At the HSE06-D3(BJ)//r2SCAN+rVV10 level, the reaction O-H* + Si2H6 → O-SiH3* + SiH4 (first ligand exchange) on hydroxylated α-cristobalite SiO2(101) with 4.9 single silanols per nm² (1.63 nm² cell) (remark: not checked against measurements) shows a precursor-state adsorption energy before reaction (negative = bound) of -0.43 eV, a reaction energy from separated reactants to separated products of -0.96 eV, a ΔE_rxn from the separated reactants to the adsorbed products, prior to desorption of -1.25 eV and a desorption energy of the volatile product of 0.29 eV.
According to rev-vdW-DF2//r2SCAN+rVV10, the reaction GeH4(g) + H* → GeH3* + H2(g) (exchange with a surface group; the two bonds swap partners) at a surface Si atom on H-terminated Si(001)-(2×1) under −3.0% in-plane strain (2.22 nm² cell) (remark: not checked against measurements) has a precursor-state adsorption energy before reaction (negative = bound) of -0.16 eV, a reaction energy from separated reactants to separated products of -0.33 eV, a ΔE_rxn from the separated reactants to the adsorbed products, prior to desorption of -0.38 eV and a desorption energy of the volatile product of 0.05 eV.